Computed values

Calculations on triclinic C12H40As2Mn3N8S8 [P-1] with r²SCAN+rVV10 yield an exfoliation energy per unit area of 11.1 meV/Å^2, a per-atom exfoliation energy of 11 meV per atom, a single-layer ionisation potential of 3.88 eV and a monolayer electron affinity of 2.70 eV. Calculations on ScPSe2S2 [P-1] with r²SCAN+rVV10 yield an exfoliation energy per unit area of 16.2 meV/Å^2, a per-atom exfoliation energy of 56 meV per atom, a single-layer ionisation potential of 6.43 eV, a monolayer electron affinity of 4.53 eV and a layer thickness d (between outermost atomic centres) of 4.94 Å. With r²SCAN+rVV10, we obtain for GeAsTe3 [P-31m] an exfoliation energy per unit area of 18.0 meV/Å^2, a per-atom exfoliation energy of 77 meV per atom and an interlayer binding energy for an energetically more favourable stacking of 19.0 meV/Å^2. Calculations on Zr2TeSe3 [C2/m] with r²SCAN+rVV10 yield an exfoliation energy per unit area of 18.3 meV/Å^2, a per-atom exfoliation energy of 78 meV per atom and a single-layer ionisation potential of 5.32 eV. Calculations on tetragonal Ag2WS4 (silver tetrathiotungstate) [P-42m] with r²SCAN+rVV10 yield an exfoliation energy per unit area of 14.7 meV/Å^2, a per-atom exfoliation energy of 72 meV per atom and an interlayer binding energy for an energetically more favourable stacking of 18.8 meV/Å^2. With r²SCAN+U+rVV10, we obtain for NiCo3O8 [R-3m] an exfoliation energy per unit area of 22.5 meV/Å^2, a per-atom exfoliation energy of 51 meV per atom, a single-layer ionisation potential of 8.75 eV and a monolayer electron affinity of 7.22 eV. With r²SCAN+rVV10, we obtain for monoclinic Ba4NiPd [C2/c] an exfoliation energy per unit area of 36.5 meV/Å^2, a per-atom exfoliation energy of 174 meV per atom, a monolayer DOS at E_F of 0.61 per eV per atom, a monolayer work function of 2.36 eV and a layer thickness d (between outermost atomic centres) of 6.78 Å. Calculations on trigonal HgIInS [P3m1] with r²SCAN+rVV10 yield an exfoliation energy per unit area of 14.7 meV/Å^2, a per-atom exfoliation energy of 51 meV per atom, an interlayer binding energy for an energetically more favourable stacking of 15.0 meV/Å^2 and a vacuum potential jump across the isolated layer of 0.03 eV. Calculations on orthorhombic MoS4Ta [Cmm2] with r²SCAN+rVV10 yield an exfoliation energy per unit area of 22.3 meV/Å^2, a per-atom exfoliation energy of 69 meV per atom and an interlayer binding energy for an energetically more favourable stacking of 24.2 meV/Å^2. Calculations on trigonal AlSe3Si [P-31m] with r²SCAN+rVV10 yield an exfoliation energy per unit area of 16.1 meV/Å^2, a per-atom exfoliation energy of 55 meV per atom, an interlayer binding energy for an energetically more favourable stacking of 17.3 meV/Å^2 and a single-layer ionisation potential of 6.24 eV. With r²SCAN+rVV10, we obtain for orthorhombic SnO (tin(II) oxide) [Pbcm] an exfoliation energy per unit area of 24.9 meV/Å^2, a per-atom exfoliation energy of 75 meV per atom, a single-layer ionisation potential of 5.32 eV and a monolayer electron affinity of 2.90 eV. Calculations on orthorhombic Bi2Hf [Fmmm] with r²SCAN+rVV10 yield an exfoliation energy per unit area of 28.0 meV/Å^2, a per-atom exfoliation energy of 99 meV per atom, a monolayer DOS at E_F of 0.46 per eV per atom, a monolayer work function of 4.23 eV and a layer thickness d (between outermost atomic centres) of 4.48 Å.